SnGe3 in P-6m2 / PET-MAD-S 1.6+D3(BJ) (machine-learned potential) / volume: 26 A^3/atom
CoNaCl3 in Cmcm, biaxial ε_∥ = +0.8%, (001) plane / MACE-MPA-0 (machine-learned potential) / volume: 21 A^3/atom
Mg2GeSiO6 in R3 / r2SCAN / ΔE_f: -2.7 eV/atom
BiGaNi2 in Pmn21 / PBE / electronic density of states near the Fermi level (within about 0.2 eV): 0.589 states/eV per atom
CrTe2, free-standing 2D crystal, +1.6% uniaxial strain along the shortest lattice vector, other dimensions fixed / PBE / electron work function: 5.1 eV
CdGe2HfO5 in P3m1 / LDA (remark: doubtful: it includes the strain energy of another functional's geometry) / ΔE_f: -1.8 eV/atom
CsCl-type AuCs, under 1 GPa pressure / r2SCAN / CBM effective mass: 0.25 m₀
GeCSi6 in Pm, biaxial ε_∥ = -3%, (001) plane / PBE / volume: 17 A^3/atom
Sr2SI2 in Ibam / PBE / ΔE_f: -1.9 eV/atom
Hg4SSeTe2 in Pm / PBEsol / volume: 31 A^3/atom
Ag3Zn3Sn2 in Pmm2 / r2SCAN (remark: doubtful) / electronic density of states near the Fermi level (within about 0.2 eV): 0.304 states/eV per atom
Zn2HgCdS4 in P3m1 / PBEsol (remark: doubtful) / static dielectric constant κ: 12
Fe2Re in P63/mmc / PBE / volume: 12 A^3/atom
Pb2HfBa3O9 in P4/mmm, under 3 GPa pressure / PBEsol / volume: 15 A^3/atom
ZnMgO2 in Cm, biaxial ε_∥ = +1.5%, (001) plane / LDA / energy relative to the unstrained structure: 2.901 meV per atom / direction-averaged in-plane stress σ_ip (positive for tension): 2.646 GPa
NiCo3Si8 in Pm-3m, under 4 GPa pressure / AM05 / electronic density of states near the Fermi level (within about 0.4 eV): 0.284 states/eV per atom
Ni17Gd2Si9 in Fmmm / PBE+U / volume: 12 A^3/atom
MnSeO4 in Cmcm / BLYP (remark: not the ground state) / max. atomic spin moment m_s: 4.429 μB; vs experiment: ordered moment = 4.76 μB (α, NiSO4 type, for Mn, 5 K, neutron diffraction)
TaAlSr2O6 in P4/mmm / PBE / theoretical bandgap: 1.1 eV
TiZrH2 in Pm, biaxial ε_∥ = -1.5%, (001) plane / PET-MAD-S 1.6 (machine-learned potential) / energy relative to the unstrained structure: 3.216 meV per atom / direction-averaged in-plane stress σ_ip (positive for tension): -3.007 GPa
CrVRbO6 in Imma / RPBE (remark: doubtful) / directionally averaged hole effective mass (harmonic mean): 0.962 m₀
WVN2 in Imm2, uniaxially strained by +2.4% along [001] / PBE / volume: 10 A^3/atom
ScY2LaO6 in Cm / MACE-MPA-0+D3(BJ) (machine-learned potential) (remark: without LO-TO splitting) / highest optical phonon frequency at Γ: 586 cm-1
Mg2Pb4Se4TeS in Amm2 / PBEsol / volume: 27 A^3/atom